DFT results

CCSD(T) at the basis limit run on H₃Si-SiH₃ bond activation by insertion of CF(OH) finished: barrier to insertion = 66.84 kJ mol⁻¹, overall reaction energy = -162.25 kJ mol⁻¹, singlet-triplet energy gap ΔEST of the attacker = 242.77 kJ mol⁻¹
PET-MAD (a learned potential) run on a Σ5(310) grain boundary in Ir, second form finished: GB energy = 1.76 J m⁻², excess volume ΔV/A = 0.305 Å
r²SCAN run on phosphorus dopant replacing silicon at film site 10, next to 7 Ni and 2 Si atoms, in sample 3 of an amorphous Ni₀.₅₀Si₀.₅₀ contact to silicon finished: added volume ΔV from the dopant = 0.317 Å³, residual energy following removal of the dopant impurity = 0.00091 eV, magnitude of the residual volume change ΔV_res after dopant removal = 0.12 Å³
PET-MAD (a learned potential) run on B hopping along Si⁰-Si³⁺-O at a Si(110)/SiO2 interface, model A (entry 1: Si-Si 2.33 Å, Si-O-Si 125°) at +1.0% strain finished: energy after the jump minus energy before = -0.567 eV, migration energy barrier = 1.57 eV
PET-MAD (a learned potential) run on a Σ3 twist (110) grain boundary in Mo with C in hole 1 finished: segregation energy per defect = -0.599 eV, excess volume ΔV/A = 0.217 Å
r²SCAN (VASP) run on monolayer Ru/Pt(111) surface with oxygen adsorbed from 3 L of O₂ at 350 K finished: adsorption energy of the last-adsorbed oxygen atoms = -3.32 eV, average adsorption energy E_ads per oxygen adatom = -3.25 eV
r²SCAN (VASP) run on O/Cu/Zn/Cu(111) finished: O chemisorption energy at 1/4 ML = -2.05 eV, O adsorption energy (θ = 1/4 → 1/2 ML) = -0.476 eV, oxygen adsorption energy for the coverage step from 1/2 to 1 ML = 1.22 eV, adsorbate-induced work function change at 1/4 ML = 0.91 eV, ν(O–surface) at 1/4 ML coverage = 470 cm^-1
PET-MAD (a learned potential, unrelaxed) run on Se substituting for Ge on the film side of the interface between Si₀.₅Ge₀.₅ and amorphous Ti₀.₅₀(Si,Ge)0.50 (sample 17, site 1, coordinated by 3 Ge and 1 Si) finished: impurity segregation energy from the bulk = -1.33 eV